{"compound": "Ga4AlP4Sb", "space_group": "Cm", "system": "(010) surface, 3.9 Å film", "method": "DFT (PBEsol)", "surface energy γ [J/m2]": 0.63}
{"compound": "digallium pentatelluride(101) slab", "space_group": "I4/m", "system": "t_film = 20.6 Å", "method": "r2SCAN meta-GGA", "surface energy γ [J/m2]": 0.29}
{"compound": "NiAgCu2", "space_group": "R-3m", "system": "(11-20) surface, 6.6 Å film", "method": "PET-OMat-S (machine-learned potential)", "surface energy γ [J/m2]": 1.33}
{"compound": "Y2ScIn2(100) slab", "space_group": "P4/mbm", "system": "t_film = 7.8 Å", "method": "r2SCAN meta-GGA", "surface energy γ [J/m2]": 1.42}
{"compound": "NbIr", "space_group": "P4/mmm", "system": "(101) surface, 6.9 Å film", "method": "HISS", "remark": "doubtful: it includes the strain energy of another functional's geometry", "surface energy γ [J/m2]": 2.76}
{"compound": "Sc4ZrRh5", "space_group": "P4/mmm", "system": "(110) surface, 9.1 Å film", "method": "HSE06 hybrid DFT", "remark": "doubtful: it includes the strain energy of another functional's geometry", "surface energy γ [J/m2]": 1.73}
{"compound": "MgHgS2(110) slab", "space_group": "Pmc21", "system": "t_film = 10.6 Å", "method": "HSE06 hybrid DFT", "surface energy γ [J/m2]": 0.35}
{"compound": "Hf2GeN(11-20) slab", "space_group": "P63/mmc", "system": "t_film = 8.0 Å", "method": "PET-MAD-S 1.6 (machine-learned potential)", "surface energy γ [J/m2]": 1.96}
{"compound": "RbHgBr3(001) slab", "space_group": "C2/m", "system": "t_film = 10.2 Å", "method": "DFT (PBEsol)", "surface energy γ [J/m2]": 0.07}
{"compound": "Ta2W3(0001) slab", "space_group": "R-3m", "system": "t_film = 13.9 Å", "method": "r2SCAN meta-GGA", "surface energy γ [J/m2]": 4.21}
{"compound": "Mg2Cd2ZnS5", "space_group": "Imm2", "system": "(100) surface, 6.0 Å film", "method": "HSE06 hybrid DFT", "surface energy γ [J/m2]": 0.53}
{"compound": "IrIn2", "space_group": "I4/mcm", "system": "(101) surface, 10.7 Å film", "method": "DFT (PBEsol)", "surface energy γ [J/m2]": 1.05}
{"compound": "ScSnO2(11-20) slab", "space_group": "R-3m", "system": "t_film = 4.8 Å", "method": "MACE-MPA-0 (machine-learned potential)", "surface energy γ [J/m2]": 1.09}
{"compound": "InGa4Sb5(100) slab", "space_group": "I-4", "system": "t_film = 14.7 Å", "method": "DFT (PBEsol)", "surface energy γ [J/m2]": 0.66}
{"compound": "CaIn2Ir4Ge4(100) slab", "space_group": "I-42m", "system": "t_film = 10.3 Å", "method": "DFT (PBEsol)", "surface energy γ [J/m2]": 2.00}
{"compound": "TaNb2Ru5(100) slab", "space_group": "Pbam", "system": "t_film = 8.1 Å", "method": "HSE06 hybrid DFT", "remark": "doubtful: it includes the strain energy of another functional's geometry", "surface energy γ [J/m2]": 3.16}
{"compound": "Pd6AuIn8(10-11) slab", "space_group": "R-3", "system": "t_film = 12.5 Å", "method": "HSE06 hybrid DFT", "remark": "doubtful: it includes the strain energy of another functional's geometry", "surface energy γ [J/m2]": 1.06}
{"compound": "TiV5", "space_group": "Cmmm", "system": "(100) surface, 8.6 Å film", "method": "DFT-LDA", "remark": "doubtful: it includes the strain energy of another functional's geometry", "surface energy γ [J/m2]": 2.64}
{"compound": "WSb2S(010) slab", "space_group": "C2/m", "system": "t_film = 6.4 Å", "method": "MACE-MPA-0 (machine-learned potential)", "surface energy γ [J/m2]": 0.46}
{"compound": "CsCl-type ScCo(110) slab", "system": "t_film = 6.5 Å", "method": "r2SCAN meta-GGA", "surface energy γ [J/m2]": 1.86}
{"compound": "SrMg3Cu(001) slab", "space_group": "P21/m", "system": "t_film = 13.7 Å", "method": "r2SCAN+rVV10", "surface energy γ [J/m2]": 0.82}
{"compound": "Y4ScAs5(100) slab", "space_group": "I4/m", "system": "t_film = 9.0 Å", "method": "DFT-LDA", "remark": "doubtful: it includes the strain energy of another functional's geometry", "surface energy γ [J/m2]": 1.19}
{"compound": "UFe2Si2(100) slab", "space_group": "I4/mmm", "system": "t_film = 3.9 Å", "method": "PET-OMat-S (machine-learned potential)", "surface energy γ [J/m2]": 1.69}
{"compound": "CuPtSb(110) slab", "space_group": "F-43m", "system": "t_film = 12.9 Å", "method": "HSE06 hybrid DFT", "remark": "doubtful: it includes the strain energy of another functional's geometry", "surface energy γ [J/m2]": 0.93}